CsKPo in P4/nmm; r2SCAN shifted to the HSE06 gap + spin-orbit coupling; static refractive index n(0): 2.12; high-frequency dielectric constant ε<sub>∞</sub>: 4.51; n(589 nm): 2.43; long-wavelength birefringence: 0.051; optical birefringence at 589 nm: 0.135; threshold energy for direct absorption of 1 per micrometer: 1.84 eV
RbPb<sub>2</sub>PuCl<sub>8</sub> in Pmmm; r2SCAN+rVV10 shifted to the HSE06 gap; static refractive index n(0): 1.83; high-frequency dielectric constant ε<sub>∞</sub>: 3.34; n(589 nm): 1.86; long-wavelength birefringence: 0.019; optical birefringence at 589 nm: 0.020; Abbe's number: 42